[r2SCAN] tetragonal BaTiO3, Si_{i} (remark: the perfect host is probably unstable at 0 K): distance between Si and its nearest neighbor O in the +4 charge state = 1.67 Å
[ωB97X-D3(BJ)] gaseous HfCl(NMe2)2⁺, singlet, cation of: chlorobis(dimethylamido)hafnium: internuclear separation R(Hf–Cl) = 2.315 Å, distance from the Hf centre to the nearest ligand N atom = 1.950 Å, max. central atom-ligand distance d(Hf-N) = 1.964 Å, minimum bond angle θ(Cl–Hf–N) = 111 degrees, largest chlorine–hafnium–nitrogen bond angle = 113 degrees, angle between two Hf–N bonds = 111 degrees
[HSE06 on r2SCAN+rVV10 geometries] a free-standing (111) film of 3 cation layers cut from polar orthorhombic (Pca21) ZrO2, polar axis c, with 4 × (O replaced by 2 F) on each face per 46 Å² cell (remark: not checked against measurements; it may have no barrier to the lower form; only metastable; the k-mesh can miss a band edge): ionisation potential at the positive polar surface = 10.32 eV, ionisation energy at the polarisation's negative face = 10.90 eV, depth of the conduction band minimum below the vacuum level of the positive polar face = 4.46 eV, χ (P⁻ surface) = 5.04 eV, calculated band gap (counting any surface states) = 5.86 eV
[RPBE//rev-vdW-DF2] reaction Ru(EtCp)(dmpd)* → Ru(CH3C(CH)CHC(CH2)CH3)(EtCp)* + H* on Ru(0001) precovered with 1.3 (EtCp) per nm², 1.59 nm² cell, dmpd: 2,4-dimethylpentadienyl (remark: the barrier may be too high, as the path starts above the reactants' lowest state; any barrier to entering the layer is left out): apparent activation energy relative to the gas-phase reactant = 2.66 eV
[rev-vdW-DF2//r2SCAN+rVV10] clean (010)-oriented β-Ga2O3 slab, reaction Ga* + MoF6(g) → [1 Mo in Ga's place, with 3 F adsorbed]* + GaF3(g) at a top Ga atom (originally bonded to 3 O), 1.37 nm² cell (remark: not checked against measurements; the surface is metastable, as it has a lower form): reaction energy of the conversion = -3.43 eV
[r2SCAN + harmonic transition-state theory] an O vacancy near the interface of amorphous Al2O3 on amorphous InGaZn4O7, 6.7 Å into the amorphous InGaZn4O7 from interface 2, total charge 0, reaction: the O vacancy + H2 → 2 H on its cations (remark: one path at one site in one model; the products have a lower arrangement; only H's modes are counted; no tunnelling; not checked against measurements): hydrogen/deuterium rate ratio of the back reaction at 125 °C = 2.2, hydrogen/deuterium rate ratio of the back reaction at 400 °C = 1.7
[PBEsol] one adsorbed rhodium atom on the (110) surface of Rh (remark: the same calculation in r2SCAN+rVV10 missed its lab check on metal adatoms; functionals disagree on its spin): adsorption energy relative to the free atom (negative = bound) = -6.024 eV
[HSE06 on r2SCAN geometries] amorphous GaZnO_x (Ga/Zn = 2/1), Ga atom (bonded to 4 O; 3.21 Å from the defect) at an O vacancy holding one H (charge -1; as H on metal; the missing O was bonded to 2 Ga and 2 Zn; nearest metals Ga at 1.1 Å, Ga at 1.7 Å, Zn at 2.5 Å, Ga at 3.2 Å and Zn at 3.4 Å) (remark: such values missed their lab check; a learned potential made the glass; metals trap two of the electrons, and in HSE06 such forms are almost never as stable as charge +1; includes a lasting rearrangement of the glass): nuclear quadrupole coupling constant C_Q of ⁷¹Ga = 15.0 MHz
[PBEsol] amorphous SiO2 with 4.1 OH/nm², band of the twist of CH2 bonded to two C (one mode per cell) at the reacting site after the step O-H* + Si(nPr)(OMe)3 → O-Si(nPr)(OMe)2* + MeOH, 1.5 nm² cell (remark: not checked against measurements; one small patch, and a learned potential made the glass; the product may have lower forms; rough, from few k-points): IR intensity per cell summed over both in-plane directions = 0.8 km/mol
[r2SCAN] InGaZnO4 in a low-density amorphous state at 5.24 g/cm³, In atom (bonded to 5 O; 2.59 Å from the defect) at interstitial H (charge +1; as a hydroxyl; nearest metals In at 2.6 Å, In at 2.6 Å, In at 2.9 Å, Ga at 3.1 Å and In at 3.1 Å) (remark: such values missed their lab check, which had only other elements; a learned potential made the glass): indium-115 quadrupolar coupling C_Q = 216 MHz, EFG asymmetry parameter η = 0.41
[PBEsol] cubic Cu (Fm-3m), Mg on Cu's site at the 1/2⟨110⟩ edge dislocation, Burgers vector 1/2⟨110⟩, line along ⟨112⟩, glide plane (111), one defect per 8.7 Å of line: shortest bond length of Mg at the dislocation core = 2.52 Å, Löwdin charge on Mg at the dislocation core = 0.94 e, separation between the most favourable binding site and the centre of the dislocation core = 4.3 Å, excess Voronoi volume of the lowest-energy site, evaluated in the undecorated dislocation core = 5.9 %
[B2GP-PLYP-D3(BJ)//ωB97X-D3(BJ)] gaseous CHCl=CHCl, name: (Z)-1,2-dichloroethylene (remark: the ion is twisted about the double bond): ionization energy (adiabatic) = 9.41 eV
[rev-vdW-DF2] Ru(dmbd)(CO)3 adsorbed on Al-terminated RuAl(100) precovered with 14.9 Al per nm², 1.61 nm² cell, dmbd: 2,3-dimethylbutadiene (remark: an adsorbed state may be short-lived; the layer is metastable): q_ads (Bader) = -3.24 e, work function change upon adsorption, ΔΦ = -0.41 eV, ω_max of the adsorbate (harmonic) = 3071 cm-1
[LAK on r2SCAN geometries] amorphous In-Ga-Zn-O (In:Ga:Zn = 2:2:1), O atom (bonded to 3 In; 2.89 Å from the defect) at interstitial H (charge -1; as H on metal; nearest metals In at 1.8 Å, Ga at 1.9 Å, Zn at 3.3 Å, In at 3.4 Å and In at 3.4 Å) (remark: such values missed their lab check; a learned potential made the glass; usually not the lowest form at this charge; includes a lasting rearrangement of the glass): NQCC C_Q for ¹⁷O = 3.36 MHz
[PBE0-D3(BJ)//ωB97X-D3(BJ)] dissociative electron ionisation of an isolated AlI molecule into Al⁺, neutral I and 2 outgoing electrons (remark: not checked against measurements): minimum energy thermochemically required for the reaction at 0 K = 9.75 eV
[r2SCAN] amorphous In-Ga-Zn-O (In:Ga:Zn = 1:1:4), Zn atom (bonded to 3 O; to 4 O without the defect; 1.78 Å from the defect) at an O vacancy (charge 0; the missing O was bonded to 4 Zn; nearest metals Zn at 1.5 Å, Zn at 1.8 Å, Zn at 1.9 Å, Zn at 2.8 Å and Zn at 3.3 Å) (remark: not checked against measurements; a learned potential made the glass; with the core hole its sign may differ): initial-state contribution to the Zn 1s binding energy shift from the average over Zn atoms in the defect-free film = 0.84 eV, initial-state chemical shift of the Zn 1s XPS binding energy from the same atom's defect-free value = 1.02 eV
[ωB97M-V/SMD//B3LYP-D4] the aqueous cleavage of the Nb-O bond of NbO(OH)2-ONbO(OH)2 (a cluster model of Nb2O5) by H2O2 (keeping its O-O bond), 3 further explicit waters, etchant at 1 mol/L, a path on which the metal first binds the new group (remark: this method missed its lab check; the metal has fewer neighbors than in many solids, so may react far more easily than its film; the metal may hold too few waters; ωB97M-V's barriers on metals are below measured ones; forms with a further bridge, which can be much lower, were left out): electronic part (gas phase) of the Gibbs activation barrier at 25 °C = 12.1 kJ mol⁻¹, continuum solvation component of the Gibbs free energy barrier at 25 °C = 7.0 kJ mol⁻¹, vibrational zero-point term in the activation Gibbs energy at T = 25 °C = -10.7 kJ mol⁻¹, finite-temperature enthalpy correction to the Gibbs free energy barrier (without ZPVE) at 25 °C = -0.5 kJ mol⁻¹, entropy correction (-TΔS) to the Gibbs activation energy at 25 °C = 0.4 kJ mol⁻¹
[r2SCAN] theta-Al2O3 (C2/m), (V_{Al}–Mg_{Al}) defect complex, in the lowest form on its migration path (remark: a rival form or path lies close; the pair may not be bound; an unsure charge correction; not checked against measurements): relaxation volume of the defect with charge -4, electron chemical potential at the VBM = 4.9 Å3, Ω_rel for q = -4 with E_F at the conduction-band minimum = -23.9 Å3
[r2SCAN+rVV10] silicon (100)-(2×1) with a single chlorine on each dimer atom, etch step (*Si)SiCl3 + Cl(g) → *Si• + SiCl4(g) (Cl• breaking the last Si-Si back bond; once the site has reacted with 2 Cl2), 1.18 nm² cell (remark: this method missed its lab check on barriers; includes the strain of a crowded layer; semilocal DFT tends to lower or remove radicals' barriers; without the halogen atom's spin-orbit coupling): relative energy of the transition state, with the separated reactants as zero = 0.06 eV
[rev-vdW-DF2] an adlayer of Cp on Si-terminated C54-TiSi2(111), 1.82 nm² cell (remark: a forced packing, past saturation): φ (coverage 6.6 nm⁻²) = 4.02 eV, Δq_Bader per adsorbate (mean, negative for electron gain) at 6.6 nm⁻² = -0.62 e
[RPBE//r2SCAN+rVV10] HfF4(100) with an extra HfF4 formula unit, reaction Hf(CH3)2* + 2 F* → HfF2(CH3)2(g) at the added Hf atom (originally bonded to 6 F), 1.52 nm² cell (remark: not checked against measurements): desorption energy (E_des) of the etch product = -0.94 eV
[rev-vdW-DF2//r2SCAN+rVV10] AlMe2Cl adsorbed on bare anatase TiO2(001), coverage 0.78 per nm², intact (remark: not checked against measurements; the real surface's reconstruction is left out; at best metastable, as a reacted form is lower in r2SCAN+rVV10): E(adsorbate/surface) − E(surface) − ½E([AlMe2Cl]2) = -1.90 eV
[RPBE//rev-vdW-DF2] SiH3Br adsorbed on the Si-terminated TiSi(210) surface (b < c < a) (remark: the same calculation in rev-vdW-DF2 missed its lab check on binding energies): harmonic Gibbs free energy of adsorption at 10 Pa and 200 °C = 0.62 eV, harmonic Gibbs free energy of adsorption at 10 Pa and 300 °C = 0.88 eV, harmonic Gibbs free energy of adsorption at 10 Pa and 400 °C = 1.13 eV
[ωB97X-D3(BJ)] reactant complex of the gas-phase reaction CH3C(O)OH + Si(OH)3(Si(OH)3) → SiH(OH)3 + Si(OH)3(OC(O)(CH3)), singlet; second reactant: a molecular model of an oxygen vacancy, which is an Si-Si bond; surface modeled: silica: H–O separation for the bond that undergoes scission in the reaction = 0.99 Å, MBO of the H–O bond that breaks in the reaction = 0.91, Si···Si separation for the bond broken by the reaction = 2.33 Å, bond order (Mayer) of the cleaving Si–Si bond = 0.88, H–Si distance (bond formed in the reaction) = 2.88 Å, MBO(H–Si) for the bond formed during the reaction = 0.00